When the reaction Hf(OtBu)4 → C16H35HfO4* + H* (by C-H scission, on the surface's metal atoms; Hf(OtBu)4 = tetrakis(tert-butoxo)hafnium) on Ru(0001)-(2×2)-O (0.25 ML, hcp sites) (1.76 nm² periodic slab, gas held at 10 Pa) is calculated with transition-state theory on r²SCAN+rVV10 (remark: this method missed its lab check on sticking probabilities; assumes that the H is carried off; includes a rearrangement of the surface; other bonds change too; with estimated vibrations), the log10(net TOF / s⁻¹) at 150 °C, without competing reactions is 4.1, the log10(net TOF / s⁻¹) at 250 °C, without competing reactions is 4.0, the log10(net TOF / s⁻¹) at 350 °C, without competing reactions is 4.0 and the log10(net TOF / s⁻¹) at 450 °C, without competing reactions is 3.9. When the reaction MoO2Cl2 → MoO2Cl* + Cl* at a full inhibitor layer of butanethiol (bound by BuSH + F* → C4H9S* + HF; 4.2 per nm²) on amorphous HfO2 with 6.7 F per nm² (1.19 nm² cell, gas at 10 Pa) is calculated with transition-state theory on rev-vdW-DF2//r²SCAN+rVV10 (remark: not checked against measurements; from a constrained structure, not a true saddle; one patch of a glass that a learned potential made; other bonds change too; the product can fall back, so it assumes a further step that takes 1 s; the slab has a lower form; with estimated vibrations), the log10(net TOF / s⁻¹) at 250 °C, without competing reactions is -14.4, the log10(net TOF / s⁻¹) at 400 °C, without competing reactions is -14.2 and the log10(net TOF / s⁻¹) at 550 °C, without competing reactions is -14.0. When the reaction Mo(NtBu)2(NMe2)2 → Mo(NtBu)2(NMe2)* + NMe2* (Mo(NtBu)2(NMe2)2 = bis(tert-butylimido)bis(dimethylamido)molybdenum) at a full inhibitor layer of aniline (bound by aniline → C6H6N* + ½ H2; 2.7 per nm²), less one molecule per cell, on clean tungsten (110) surface (1.48 nm² periodic slab, gas held at 10 Pa) is calculated with transition-state theory on rev-vdW-DF2//r²SCAN+rVV10 (remark: not checked against measurements; an unconfirmed saddle; the product can fall back, so it assumes a further step that takes 1 s; with estimated vibrations), the log10(net TOF / s⁻¹) at 150 °C, without competing reactions is -7.4, the log10(net TOF / s⁻¹) at 250 °C, without competing reactions is -8.6 and the log10(net TOF / s⁻¹) at 350 °C, without competing reactions is -10.3. We ran transition-state theory on rev-vdW-DF2//r²SCAN+rVV10 on the reaction Ta(NtBu)(NMe2)3 → C10H26N4Ta* + H* (by C-H scission; Ta(NtBu)(NMe2)3 = (tert-butylimido)tris(dimethylamido)tantalum) at a full inhibitor layer of butanethiol (bound by BuSH → C4H9S* + ½ H2; 5.9 per nm²) on bare Mo(110) (1.54 nm² cell, gas at 10 Pa) (remark: not checked against measurements; from a constrained structure, not a true saddle; the final products' energy is unknown; the inhibitors move aside, over an unknown barrier; with estimated vibrations) and found that its log10(net TOF / s⁻¹) at 150 °C, without competing reactions is -79.4, its log10(net TOF / s⁻¹) at 250 °C, without competing reactions is -65.4 and its log10(net TOF / s⁻¹) at 350 °C, without competing reactions is -55.9. When the reaction Ru(tmm)(CO)3 → Ru(tmm)(CO)2* + CO (Ru(tmm)(CO)3 = tricarbonyl(trimethylenemethane)ruthenium) on Al2O3 (amorphous, bare surface) (1.11 nm² periodic slab, gas held at 10 Pa) is calculated with transition-state theory on r²SCAN+rVV10 (remark: this method missed its lab check on sticking probabilities; one patch of a glass that a learned potential made; the adsorbed molecule has a nearly broken bond), the log10(net TOF / s⁻¹) at 150 °C, without competing reactions is -2.0, the log10(net TOF / s⁻¹) at 250 °C, without competing reactions is -0.3, the log10(net TOF / s⁻¹) at 350 °C, without competing reactions is -0.1 and the log10(net TOF / s⁻¹) at 450 °C, without competing reactions is 0.0. When the reaction O-H* + Ru(tmm)(CO)3 → O-Ru(CO)3(tmm·H)* (Ru(tmm)(CO)3 = tricarbonyl(trimethylenemethane)ruthenium) on (101) surface of α-cristobalite SiO2 with 4.9 single Si-OH groups per nm² (1.63 nm² periodic slab, gas held at 10 Pa) is calculated with transition-state theory on optB88-vdW//r²SCAN+rVV10 (remark: r2SCAN+rVV10 missed its lab check on sticking probabilities; the product can fall back, so it assumes a further step that takes 1 s; the saddle may be that of another motion), the log10(net TOF / s⁻¹) at 150 °C, without competing reactions is -6.0, the log10(net TOF / s⁻¹) at 250 °C, without competing reactions is -6.9, the log10(net TOF / s⁻¹) at 350 °C, without competing reactions is -8.1 and the log10(net TOF / s⁻¹) at 450 °C, without competing reactions is -8.8. When the reaction C6H4N3* + H2 → benzotriazole + H* at a full inhibitor layer of benzotriazole (bound by benzotriazole → C6H4N3* + ½ H2; 5.0 per nm²) on pristine (100) surface of TiN (1.78 nm² periodic slab, gas held at 10 Pa) is calculated with transition-state theory on optB88-vdW//r²SCAN+rVV10 (remark: r2SCAN+rVV10 missed its lab check on layers' densities and losses; the loss may only thin the layer), the log10(net TOF / s⁻¹) at 150 °C, without competing reactions is -14.7, the log10(net TOF / s⁻¹) at 250 °C, without competing reactions is -10.3, the log10(net TOF / s⁻¹) at 350 °C, without competing reactions is -7.2 and the log10(net TOF / s⁻¹) at 450 °C, without competing reactions is -5.1. When the reaction Ru(dmpd)2 → Ru(dmpd)* + dmpd* (Ru(dmpd)2 = bis(2,4-dimethylpentadienyl)ruthenium) at a full inhibitor layer of aniline (bound by aniline → C6H6N* + ½ H2; 5.4 per nm²), less one molecule per cell, on clean copper (111) surface (1.48 nm² periodic slab, gas held at 10 Pa) is calculated with transition-state theory on rev-vdW-DF2//r²SCAN+rVV10 (remark: not checked against measurements; a surface atom is drawn up, over an unknown barrier; from a constrained structure, not a true saddle; the final products' energy is unknown; the inhibitors move aside, over an unknown barrier; with estimated vibrations), the log10(net TOF / s⁻¹) at 150 °C, without competing reactions is -35.1, the log10(net TOF / s⁻¹) at 250 °C, without competing reactions is -28.5 and the log10(net TOF / s⁻¹) at 350 °C, without competing reactions is -24.1. We ran transition-state theory on rev-vdW-DF2//r²SCAN+rVV10 on the reaction Hf(OtBu)4 → Hf(OtBu)3* + OtBu* (with one of the surface's OH pulled off it and onto the Hf in the product's settled form; Hf(OtBu)4 = tetrakis(tert-butoxo)hafnium) on amorphous InGaZnO4 with 6.9 OH per nm² (2.33 nm² cell, gas at 10 Pa) (remark: this method missed its lab check on sticking probabilities; a lower path may exist; includes a rearrangement of the surface; one patch of a glass that a learned potential made; the adsorbed molecule has a nearly broken bond; the product can fall back, so it assumes a further step that takes 1 s; the slab has a lower form; with estimated vibrations) and found that its log10(net TOF / s⁻¹) at 150 °C, without competing reactions is -11.0, its log10(net TOF / s⁻¹) at 250 °C, without competing reactions is -9.1, its log10(net TOF / s⁻¹) at 350 °C, without competing reactions is -8.9 and its log10(net TOF / s⁻¹) at 450 °C, without competing reactions is -10.4. We ran transition-state theory on rev-vdW-DF2//r²SCAN+rVV10 on the reaction C2H5O* + H2 → EtOH + H* at a full inhibitor layer of ethanol (bound by EtOH → C2H5O* + H*; 5.1 per nm²) on bare C54-phase TiSi2(001) (1.57 nm² periodic slab, gas held at 10 Pa) (remark: r2SCAN+rVV10 missed its lab check on layers' densities and losses; other bonds change too; the loss may only thin the layer; the reference surface relaxed to a lower form; the slab has a lower form; the surface rearranged as it relaxed) and found that its log10(net TOF / s⁻¹) at 150 °C, without competing reactions is -10.9, its log10(net TOF / s⁻¹) at 250 °C, without competing reactions is -7.5, its log10(net TOF / s⁻¹) at 350 °C, without competing reactions is -5.3 and its log10(net TOF / s⁻¹) at 450 °C, without competing reactions is -3.8. When the reaction APTES → SiC9H23NO3* (in which the surface's N-Si bond parts; APTES = (3-aminopropyl)triethoxysilane) on amorphous Si3N4, surface groups: 4.3 NH2/nm² + 4.3 NH/nm² (1.16 nm² periodic slab, gas held at 10 Pa) is calculated with transition-state theory on HSE06-D3(BJ)//r²SCAN+rVV10 (remark: r2SCAN+rVV10 missed its lab check on sticking probabilities; crowded by its periodic images; its edge-sharing tetrahedra may be unusually reactive; one patch of a glass that a learned potential made; other bonds change too; the product can fall back, so it assumes a further step that takes 1 s; the slab has a lower form), the log10(net TOF / s⁻¹) at 350 °C, without competing reactions is -4.3 and the log10(net TOF / s⁻¹) at 450 °C, without competing reactions is -5.8. When the reaction [C5H14NSi]* + HfCl4 → Cl* + [C5H14NSi]HfCl3* at a full inhibitor layer of (dimethylamino)trimethylsilane (bound by SiMe3(NMe2) → SiC5H14N* + ½ H2; 1.9 per nm²) on bare cubic TaN(100), distorted (1.54 nm² cell, gas at 10 Pa) is calculated with transition-state theory on rev-vdW-DF2//r²SCAN+rVV10 (remark: not checked against measurements; an upper limit; from a constrained structure, not a true saddle; its electronic state is in doubt; other bonds change too; the final products' energy is unknown; the ideal slab's distortion is peculiar to this cell; the true top may be higher; with estimated vibrations), the log10(net TOF / s⁻¹) at 150 °C, without competing reactions is -33.3, the log10(net TOF / s⁻¹) at 250 °C, without competing reactions is -24.4 and the log10(net TOF / s⁻¹) at 350 °C, without competing reactions is -18.4.